First-principles data

formula; theory; remark; result
one Ne atom on free-standing graphene with a divacancy whose 4 rim atoms are replaced by N; HSE06-D3(BJ) on r2SCAN+rVV10 geometries; "r2SCAN+rVV10 missed its lab check on the few such cases measured; partly strain, at r2SCAN+rVV10's lattice constant"; "ΔE (free gas → permeation TS) 3.35 eV; translocation barrier measured from the physisorption minimum 3.38 eV"
one Cl₂ molecule on free-standing trigonal-prismatic (1H) monolayer MoS₂ with a vacancy cluster of one Mo and all six surrounding S; rev-vdW-DF2 on r2SCAN+rVV10 geometries; "r2SCAN+rVV10 missed its lab check on the few such cases measured; the empty opening is metastable; one such state, which may not be the lowest"; energy relative to the free gas, dissociated and chemisorbed -6.56 eV
isolated O₂ molecule on unsupported graphene with a V_6 pore (one hexagon removed) terminated by 6 H atoms, one per edge atom; r2SCAN+rVV10; "r2SCAN+rVV10 missed its lab check on the few such cases measured; the gas may also react with the sheet"; "ΔE (free gas → permeation TS) 1.02 eV; physisorption binding energy E_b (negative for a bound state) -0.160 eV; translocation barrier measured from the physisorption minimum 1.18 eV"
one H₂ molecule on unsupported monolayer 1H-MoSe₂ with a single top-side Se vacancy; HSE06-D3(BJ) on r2SCAN+rVV10 geometries; "r2SCAN+rVV10 missed its lab check on the few such cases measured; one such state, which may not be the lowest"; energy relative to the free gas, dissociated and chemisorbed -0.393 eV
one Ar atom on free-standing graphene with a divacancy; rev-vdW-DF2 on r2SCAN+rVV10 geometries; "r2SCAN+rVV10 missed its lab check on the few such cases measured; bonds of the sheet break open; the top is a crossing of two spin states, not a saddle; the spin crossing may be too high; partly strain, at r2SCAN+rVV10's lattice constant"; "ΔE (free gas → permeation TS) 7.44 eV; translocation barrier measured from the physisorption minimum 7.54 eV"
single Ne atom on free-standing single-layer 1H-WSe₂ with a monovacancy in the upper Se plane; r2SCAN+rVV10; "r2SCAN+rVV10 missed its lab check on the few such cases measured; new bonds form within the sheet"; intrapore well energy relative to the isolated guest 2.71 eV
one Ne atom on free-standing monolayer 1H-WS2 with a vacancy of one W and three of its S neighbours (cut from the upper face); r2SCAN+rVV10; "r2SCAN+rVV10 missed its lab check on the few such cases measured; the defect has reconstructed, with an atom moved to another site"; "ΔE (free gas → permeation TS) 2.53 eV; physisorption adsorption energy at the upper-surface minimum, negative if favorable -0.073 eV; adsorption energy (in its physisorption well on the way out below, negative if bound) -0.095 eV; penetration barrier from the upper-side physisorption minimum 2.60 eV"